{"formula": "BaMg2Bi2", "sg": "P-3m1", "xc": "DFT (LDA)", "Hill-averaged shear modulus GH [GPa]": 24.75, "E_VRH [GPa]": 61.54, "elastic stiffness constant C11 [GPa]": 73.95, "elastic stiffness constant C12 [GPa]": 24.23, "elastic stiffness constant C13 [GPa]": 24.47}